Computed values

Within r2SCAN, BaMgPtGa$_{2}$ (space group Imm2) is found to have an unscreened free-electron (Drude) plasma energy of 4.21 eV, a smallest principal value of unscreened ħω_p of 3.80 eV, a lowest-energy plasmon of 11.47 eV, a quasi-static Q$_{LSPR}$ (−ε$_{1}$/ε$_{2}$) at 633 nm of 0.53, a total solar absorptance of an opaque surface of 38 % and a luminous transmittance of a 10 nm thick film of 29 %.